Simulation summary

compound	space group	system	method	heat of formation [eV per atom]
Fe0.733Nb0.267B	Cmcm	randomly mixed alloy	r2SCAN	-0.31
BaGe4O9	P321	-	r2SCAN	-2.10